crystalline InGaZnO4 (R3m) containing 7.7×10²⁰ cm⁻³ of substitutional Ti on 6.25% of the Ga positions, Ga and Zn on separate crystal planes, periodically arranged neutral dopants, cell fixed to the undoped r2SCAN one, spin-orbit interaction omitted; r2SCAN meta-GGA (remark: the same calculation in HSE06 missed its lab check); calculated E_g(doped) − E_g(undoped), taken between host-like band edges 0.073 eV
Wulff-shaped particle of cubic (Fm-3m) ZrO2, bare, from bulk and surface energies alone; r2SCAN on r2SCAN+rVV10 geometries (remark: the same calculation in r2SCAN+rVV10 missed its lab check; rests on films that keep their phase only while their symmetry is held; rough under about 2 nm); equivalent sphere diameter below which it is more stable than the monoclinic (P21/c) phase (at that phase's density) 1.9 nm
SiBr2Cl on Si-terminated C54-TiSi2(111); RPBE//rev-vdW-DF2 (remark: the same calculation in rev-vdW-DF2 missed its lab check); ΔE_f [HCl(g)/SiH4(g)/HBr(g)/H2(g) reference] -2.13 eV
an O vacancy with added H near the interface of amorphous Al2O3 on bixbyite In2O3(001), 7.3 Å into the bixbyite In2O3 from interface 1; TASK (remark: one site in one model; the passivant doesn't stay bonded at the defect; its depth differs with its charge; the same calculation in HSE06 missed its lab check); ε(+3/+1) relative to the valence band maximum of bixbyite In2O3 1.60 eV
a-InGaZnO4 model prepared by cooling at 270 K/ps, O atom (bonded to 1 In, 1 Ga and 2 Zn; to 2 In and 2 Zn without the defect; 1.84 Å from the defect) at an O vacancy holding one H (charge +1; as H on metal; the missing O was bonded to 1 In, 1 Ga and 2 Zn; nearest metals Ga at 1.9 Å, In at 2.2 Å, Zn at 2.3 Å, Zn at 2.5 Å and Zn at 3.6 Å); HSE06 on r2SCAN geometries (remark: such values missed their lab check; a learned potential made the glass; includes a lasting rearrangement of the glass; the sign means little, as η is near 1); nuclear quadrupole coupling constant C_Q of ¹⁷O -2.78 MHz
O vacancy with added Cl near the amorphous SiO2/amorphous InGaZnO4 interface, 1.3 angstroms inside the InGaZnO4 (amorphous) from interface 1; HSE06 hybrid DFT (remark: one site in one model; a lower structure may be missing; not checked against measurements); ΔE of the passivation reaction with Cl2 molecules as reference, E_F = midgap of a-InGaZnO4 (ΔE < 0 exothermic) -0.48 eV; passivation reaction energy with HCl as source and 1/2 H2 as by-product, E_F at mid-gap of amorphous InGaZnO4 (negative if exothermic) 0.50 eV
Si(OEt)4 adsorbed on Si0.5Ge0.5(100)-(2×1), with one H on each dimer atom, adsorbed without dissociation, 0.82/nm²; r2SCAN+rVV10 (remark: one random arrangement of the alloy); total Bader charge summed over the adsorbate atoms, net of nuclear charge -0.03 e; adsorption-induced vacuum level shift -0.11 eV
isolated F adatom on Ru(0001); DFT (PBEsol) (remark: not checked against measurements); adatom adsorption energy, E_ads = E(slab+atom) − E(slab) − E(atom) -4.410 eV
gas-phase DEA reaction LaCl3 + e⁻ → LaCl2 + Cl⁻; B2GP-PLYP-D3(BJ)//ωB97X-D3(BJ) (remark: not checked against measurements); thermodynamic threshold energy at 0 K 1.72 eV
clean Pt(111), one impact of a neutral 6.8 eV Xe atom, 45° off-normal incidence, aimed along a line 0.70 Å from one top-layer Pt atom and 1.57 Å from another, substrate temperature 0 K, depths relative to the highest substrate atom, negative above it; r2SCAN molecular dynamics (remark: one trajectory, not a mean); nearest-neighbor distance of the projectile at t = 1.3 fs 4.46 angstrom; nearest-neighbor distance of the projectile at t = 24 fs 3.88 angstrom; nearest-neighbor distance of the projectile at t = 44.4 fs 3.41 angstrom; nearest-neighbor distance of the projectile at t = 64.9 fs 3.00 angstrom; nearest-neighbor distance of the projectile at t = 85.8 fs 2.70 angstrom; nearest-neighbor distance of the projectile at t = 108.1 fs 2.48 angstrom
Mn substituting for Al at the metastable form of the coincidence interface of RuAl(110) with O-terminated α-quartz SiO2(0001), substituting at the Al site of greatest compression, areal density one solute per 1.26 nm², 10:6 cell matching, rotation angle 0°, SiO2 in-plane strains of 1.1% and -1%; r2SCAN meta-GGA (remark: not checked against measurements; an idealized interface, with no sites tried inside the SiO2; the partner has distorted; the clean interface may be only metastable; the host has moments that may be an artifact; the interface was relaxed in a higher electronic state); bulk-to-segregation-site energy difference for the solute, substitutional in bulk RuAl as reference (negative = exothermic segregation) 0.25 eV
the gas-phase reaction GaCp3 + H2O → GaCp2(OH) + CpH; CCSD(T)//PBE0-D3(BJ) (remark: not checked against measurements; the barrier from the reactants' complex may be much higher); enthalpy of activation at 298 K (one step, relative to separated reactants) 14.0 kJ mol⁻¹
clean Ir(111), Si atom (in C6H14NSi; bonded to N, and to 3 Ir of the surface) of reacted SiH3(NiPr2) (split into C6H14NSi (on Ir) and 3 × H (on Ir)), coverage 0.98 × 10¹⁴ cm⁻²; PBEsol ΔSCF on r2SCAN+rVV10 geometries (remark: its lab check passed, but had no case like this; other products may be lower); Fermi-referenced Si 2p3/2 XPS binding energy calibrated to a single measured peak 99.84 eV
cubic TiN(332) surface in Fm-3m, No. 225, off-axis (111) (N termination), non-reconstructed, step termination of second-lowest PBEsol energy at midpoint μ, min. coordination 2 at N, nitrogen surplus of 0.33 atoms/period after accounting for bulk and terraces; DFT (PBEsol) (remark: not checked against measurements; may include a rearrangement that the flat terrace's cell can't make); E_surf (chemical potentials midway between the pure elements' limits) 4.7 J m-2
trivalent Si center back-bonded to two Si atoms and one O atom near the interface of Si(001)/SiO2/HfO2, 0.5 Å into the Si from interface 4, the lower (001) face of Si against SiO2, total charge 0, reaction: Si-H → bare Si + H on a nearby anion; RPBE (remark: one path at one site in one model; the end is hardly a minimum; the products have a lower arrangement; the same calculation in HSE06 missed its lab check); energy of the final state relative to the initial state 2.34 eV
a-SiO2 with an OH site density of 4.1 sites/nm², MoO2Cl2 adsorbed on a full inhibitor layer of 2,2,6,6-tetramethyl-3,5-heptanedione (enol) (bound by Hthd + OH* → C11H19O2* + H2O; 1.4 per nm²), lateral cell area: 1.45 nm²; ωB97M-V//r2SCAN+rVV10 (remark: not checked against measurements; one patch of a glass that a learned potential made; the reference layer relaxed to a lower form; the slab has a lower form); energy change on adsorption of the intact molecule (negative if bound) -0.74 eV